Simulation summary

r²SCAN+rVV10 gives the Wulff shape of antipolar orthorhombic (Pbca) Hf0.5Zr0.5O2 (long axis a, with water at a chemical potential of -1.5 eV from a free molecule's energy at 0 K, built from the faces (001), (010), (011), (100), (201), (210), (211)) (remark: not checked against measurements) a (211) surface area fraction of 43 %, a (100) surface area fraction of 7 %, a (001) surface area fraction of 11 %, a (011) surface area fraction of 7 % and a (201) surface area fraction of 9 %.